According to r2SCAN+rVV10//rev-vdW-DF2, the reaction Ru(CH2CHCHCH2)(PhEt)* → Ru(CH2CHCHCH)(PhEt)* + H* on Ru(0001) precovered with 0.6 PhEt per nm² (1.59 nm² cell, PhEt: ethylbenzene) (remark: the same calculation in rev-vdW-DF2 missed its lab check on clean surfaces' barriers) has a transition-state energy relative to the gas-phase reactant of -3.37 eV and a difference in gas-referenced transition-state energy between the covered and clean surfaces (covered − clean) of 0.20 eV.